r2SCAN+SOC gives a two-dimensional structure of In3SbTe6 (remark: doubtful: it includes the strain energy of another functional's geometry) a formation energy per atom of -0.30 eV/atom.
optB86b-vdW gives TcO2 (space group Fm-3m) a formation energy per atom of -1.37 eV/atom. As measured, TcO2 (P21/c) has a formation enthalpy of -434.3 kJ/mol (298 K).
DFT (PBE) gives YCoGa (space group Pnma) a formation energy per atom of -0.50 eV/atom.
DFT (PBEsol) gives Nb3Mo3C2N4 (space group P-3m1) a formation energy per atom of -0.53 eV/atom.
PBE+D3(BJ) predicts that AlGa3N4 (space group Imm2) has a formation energy per atom of -0.35 eV/atom.
DFT-LDA gives CrMnSe2 (space group Imm2) (remark: doubtful: it includes the strain energy of another functional's geometry) a formation energy per atom of -0.02 eV/atom.
rev-vdW-DF2 predicts that GaB7N4P4 (space group Pmm2) has a formation energy per atom of -0.36 eV/atom.
SevenNet-l3i5+D3(BJ) (machine-learned potential) gives RbH8GaN4 (space group P4/n) a formation energy per atom of -0.44 eV/atom.
DFT-LDA gives alpha-Ti3AlC2 (remark: doubtful: it includes the strain energy of another functional's geometry) a formation energy per atom of -0.88 eV/atom.
WC predicts that Zr2NbN3 (space group P-3m1) has a formation energy per atom of -1.91 eV/atom.
DFT (PBE) predicts that cubic PbTiO3 (Pmmm initial structure) has a formation energy per atom of -2.30 eV/atom. Experiment gives PbTiO3 (tetragonal, P4mm) a formation enthalpy of -1145.2 kJ/mol (298 K).
DFT (PBE) predicts that AgCuCl2 (space group P4/mmm) has a formation energy per atom of -0.29 eV/atom.